Calculated properties

near-interface V_Si for HfO2/SiO2 on Si0.75Ge0.25(001) with the in-plane lattice constant of Si, interface 4, lower (001) surface of Si0.75Ge0.25 adjoining SiO2: site 3.1 Å within Si0.75Ge0.25, bonded to 2 Ge + 2 Si | HSE06 (remark: one site in one model; not converged with the cell's size; this method missed its lab check) | ε(-1/-2) − E_VBM, Si0.75Ge0.25 0.67 eV | trap depth below the Si0.75Ge0.25 conduction band edge, -1/-2 transition 0.25 eV | E_t − E_v (-1/-2), a-HfO2 4.16 eV | separation between the amorphous HfO2 conduction-band edge and the -1/-2 trap level, E_C − E_t 1.40 eV | E_t − E_v (-1/-2), a-SiO2 4.73 eV | separation between the amorphous SiO2 conduction-band edge and the -1/-2 trap level, E_C − E_t 2.74 eV
α-cristobalite SiO2(101) with 4.9 single silanols per nm², reaction In-O-H* + ZnEt2 → In-O-ZnEt* + C2H6 (next cycle's ligand exchange; following O-H* + InMe3 → O-InMe2* + CH4 and then O-InMe2* + H2O → O-InMe(OH)* + CH4 and then O-InMe(OH)* + H2O → O-In(OH)2* + CH4; the grafted In is bonded to one O and one OH of the surface), 1.63 nm² cell | r2SCAN+rVV10 (remark: this method missed its lab check on barriers; the starting surface has a lower form) | E(TS) − E(adsorbed reactants) 0.70 eV | barrier height measured from the separated reactants -0.08 eV | overall energy barrier including desorption (largest rise from any state to a subsequent one) 0.70 eV
baddeleyite (zirconium dioxide), Zr-site Be, charge -1, spin 1/2, about C1 symmetry, nucleus: Zr with 7 O at 2.04 to 2.27 Å, 2.27 Å from the atom with the most spin | DD-PBE0 on HSE06 geometries (remark: this charge is never the stable one; the isotropic part lacks core polarization) | Zr-91 spin-dipolar hyperfine constant A_dip (A∥ = A_iso + 2A_dip) 0.48 MHz
amorphous indium-zinc oxide (1:1 In:Zn), O atom (bonded to 3 In and 1 Zn; 3.81 Å from the defect) at an O vacancy (charge +2; the missing O was bonded to 2 In and 2 Zn; nearest metals Zn at 2.1 Å, Zn at 2.2 Å, In at 2.3 Å, In at 2.8 Å and In at 3.3 Å) | LAK on r2SCAN geometries (remark: such values missed their lab check; a learned potential made the glass) | oxygen-17 quadrupolar coupling C_Q -1.39 MHz
hybrid organosilica glass (SiCOH) with CH2 substituted for one in four bridging oxygens (simulation cell Si32C16O48H32), reaction Si-C + CH3OH → Si-OCH3 + H-C of one molecule with one Si-C bond, site selected as typical, Si–C distance 1.88 Å, first shell of 2 O and 2 C for the attacked Si, 2 H and 2 Si for the leaving C, Si–C–neighbor angles 107°, 108°, 118° | transition-state theory on r2SCAN+rVV10 (remark: not checked against measurements; the glass is a bond-switching model; may be several orders of magnitude too high; no tunnelling or back reaction) | log₁₀ k (k in s⁻¹, from the reactant complex, 25 °C) -28.0 | base-10 logarithm of the per-bond reaction rate in s⁻¹ under equilibrium with the gas phase (p = 1 bar, T = 25 °C) -28.0
SiH2I2 on a fluorinated bixbyite Y2O3(111) slab with 3.1 F in bridging sites per nm², molecular adsorption, coverage 0.52 nm⁻² | ωB97M-V//r2SCAN+rVV10 (remark: not checked against measurements; at best metastable, as a reacted form is lower in r2SCAN+rVV10) | E_ads (negative for stable adsorption) -1.55 eV
rock-salt magnesia, complex of an interstitial H atom and Mg-site Ti, charge 0, spin 1/2, about Cs symmetry, nucleus: O with 5 Mg at 2.11 to 2.14 Å and 1 Ti at 2.15 Å, 2.15 Å from the atom with the most spin, mean of 2 alike | PBEsol on HSE06 geometries | isotropic ¹⁷O hyperfine constant A_iso 1.76 MHz | ¹⁷O anisotropic HFCC A_aniso (A∥ = A_iso + 2A_aniso) -1.73 MHz | ¹⁷O quadrupole coupling constant -0.65 MHz | N↑ − N↓ in the atom's Voronoi cell 0.013 electrons
amorphous indium-zinc oxide (1:5 In:Zn), O vacancy holding one H (charge 0; as H on metal; the missing O was bonded to 1 In and 3 Zn; nearest metals Zn at 1.7 Å, Zn at 2.0 Å, Zn at 2.2 Å, In at 2.7 Å and Zn at 3.2 Å) | LAK on r2SCAN geometries (remark: not checked against measurements; a learned potential made the glass) | root-mean-square width of the entire electron spin resonance spectrum arising from indium, gallium and hydrogen hyperfine interactions 5.1 mT | RMS field spread σ_B of the whole In, Ga and H EPR hyperfine pattern about its center of gravity (largest single-nucleus contribution excluded) 2.2 mT | spin PR (fraction of the ~150-atom supercell) 0.062